Calculated properties

1. N at the coincidence interface of Rh(111) with N-terminated WC-type TaN(0001), minimum-energy site, areal solute density 1/1.00 nm⁻², commensurate 16:13 surface cells, θ = 13.9°, ε(TaN) = 1.5%, 1.5%: r2SCAN meta-GGA (remark: an idealized interface, with no sites tried inside the TaN) shortest N-Rh distance from the solute 1.95 Å, Bader charge of the N solute -0.86 e, Voronoi volume of the N solute 10.5 Å³
2. gas-phase reaction HfCl2(OH)2 → HfCl(OH)2 + Cl: a collision-limit estimate on ωB97M(2)//PBE0-D3(BJ) (remark: not checked against measurements) log10 of an upper bound on the high-pressure rate constant in s⁻¹ (200 °C) -39.5, log10 of an upper bound on the high-pressure rate constant in s⁻¹ (300 °C) -29.7, log10 of an upper bound on the high-pressure rate constant in s⁻¹ (400 °C) -22.9
3. H-passivated Si(001)-(2×1) with rebonded SB step edges, reaction Si2H6(g) + H* → SiH3* + SiH4(g) (exchange with a surface group; the molecule's Si atom gives one of its own H atoms to the leaving group, and takes the surface's) at a surface Si atom that is rebonded to a step, A = 4.73 nm² per surface cell: RPBE//r2SCAN+rVV10 (remark: not checked against measurements) adsorption energy before reaction (negative if bound) 0.35 eV, reaction energy (from the separated reactants to the separated products) -0.11 eV, reaction energy (from the separated reactants to the adsorbed products, before desorption) 0.02 eV, desorption energy of the gaseous product -0.13 eV
4. Cl-covered monoclinic HfO<sub>2</sub>(-111), 9.2 Cl atoms/nm², reaction Hf* + 4 Cl* + HCOOH(g) → Hf vacancy + HfCl3(HCOO)(g) + HCl(g) at a top Hf atom (originally bonded to 4 O and 3 Cl), surface area of 1.31 nm² per cell: rev-vdW-DF2//r2SCAN+rVV10 (remark: r2SCAN+rVV10 missed its lab check on which materials etch; includes the strain of a crowded layer; may include a rearrangement of the surface) overall reaction energy per atom removed 0.93 eV
5. polar orthorhombic (Pca21) ZrO2 with Sr on 3.12% of the cation sites and compensating vacancies on 1.56% of the O sites, clamped to the polar phase's (001) plane at 0% biaxial strain, in its own lowest orientation, one quasi-random Zr31SrO63 cell: r2SCAN meta-GGA (remark: not checked against measurements) energy relative to the polar Pca21 film 0.0 meV per formula unit
6. hydroxylated (-111) surface of monoclinic ZrO<sub>2</sub>, with 4.5 bridging OH groups per nm², MoO2Cl2 adsorbed on a full inhibitor layer of butanethiol (bound by BuSH + OH* → C4H9S* + H2O; 3.0 per nm²), less one molecule per cell,, A = 1.33 nm² per cell: transition-state theory on ωB97M-V//r2SCAN+rVV10 (remark: not checked against measurements; with estimated vibrations) Arrhenius activation energy of molecular desorption (400 °C) 2.47 eV, log10 of the rate constant of molecular desorption in s⁻¹ (250 °C) -5.2, log10 of the rate constant of molecular desorption in s⁻¹ (400 °C) 0.1, log10 of the rate constant of molecular desorption in s⁻¹ (550 °C) 3.5
7. the reaction cyclo[C(CH(CH3)2)CH(O)CHC(CH3)CHCH]* → cymene* + O* on Ru(0001), cymene: p-cymene: harmonic transition-state theory on r2SCAN+rVV10//rev-vdW-DF2 (remark: the same calculation in rev-vdW-DF2 missed its lab check on barriers) log10 of the forward rate constant in s⁻¹ (200 °C) 6.2, log10 of the forward rate constant in s⁻¹ (300 °C) 7.5, log10 of the forward rate constant in s⁻¹ (400 °C) 8.4, log10 of the backward rate constant in s⁻¹ (300 °C, per site at unit coverages) -6.9
8. hydroxylated bixbyite In<sub>2</sub>O<sub>3</sub>(111) with 3.4 bridging OH/nm², reaction O-H* + O-Sn(NMe2)3* → (O)2Sn(NMe2)2* + HNMe2 (later ligand exchange; following O-H* + Sn(NMe2)4 → O-Sn(NMe2)3* + HNMe2; the grafted Sn is bonded to one O of the surface), A = 1.78 nm² per surface cell: r2SCAN+rVV10 (remark: this method missed its lab check on barriers; a higher saddle may lie on the way; the saddle covers only a later part of the step) activation barrier 1.07 eV, reverse barrier (from the adsorbed products) 0.01 eV
9. amorphous InGaZnO<sub>4</sub> generated with a cooling rate of 270 K/ps, O atom (bonded to 2 Ga; 3.86 Å from the defect) at an O vacancy holding one H (charge -1; as H on metal; the missing O was bonded to 1 In, 1 Ga and 1 Zn; nearest metals Zn at 1.5 Å, Ga at 2.0 Å, In at 2.8 Å, In at 3.2 Å and Ga at 3.3 Å): LAK on r2SCAN geometries (remark: such values missed their lab check; a learned potential made the glass; it may ionize in a larger cell; metals trap two of the electrons, and in HSE06 such forms are almost never as stable as charge +1) quadrupole coupling C_Q of ¹⁷O -5.60 MHz
10. an isolated pair of neutral As and Hg atoms, lowest electronic state found, relative to the separate atoms: scalar-relativistic PBE0 (remark: not checked against measurements) interaction energy (1.4 Å apart) 36.12 eV, interaction energy (1.5 Å apart) 23.29 eV, interaction energy (1.6 Å apart) 14.98 eV, interaction energy (1.8 Å apart) 6.057 eV, interaction energy (2 Å apart) 2.365 eV, interaction energy (2.2 Å apart) 0.981 eV
11. beta-silicon nitride, B-for-Si substitution next to a P-for-Si substitution (BSi–PSi), net charge 0 e: r2SCAN meta-GGA Bader charge of N (one atom 0.9 Å from the defect's centre) -2.14 e, Bader charge of N (mean over 2 atoms 2.1 Å from the defect's centre) -2.27 e, Bader charge of N (mean over 2 atoms 2.2 Å from the defect's centre) -2.25 e, Bader charge of Si (one atom 2.6 Å from the defect's centre) 3.07 e, Bader charge of Si (one atom 2.7 Å from the defect's centre) 3.08 e, Bader charge of N (one atom 2.9 Å from the defect's centre) -2.26 e
12. methylated a-SiO<sub>2</sub> slab modeling SiOCH, bearing 2.8 Si-CH<sub>3</sub> groups and 1.4 OH groups per nm², reaction [CHO2]* + Ru(EtCp)2 → EtCp* + [CHO2]Ru(EtCp) (Ru(EtCp)2 = bis(ethylcyclopentadienyl)ruthenium) at a full inhibitor layer of HCOOH (bound by HCOOH + OH* → CHO2* + H2O; 1.4 per nm²), A = 1.45 nm² per cell: optB88-vdW//r2SCAN+rVV10 (remark: not checked against measurements; one patch of a glass that a learned potential made; the slab may have a lower form) reaction energy (from the separated reactants to the adsorbed products) 1.35 eV, reaction energy (from the separated reactants to the separated products) 2.39 eV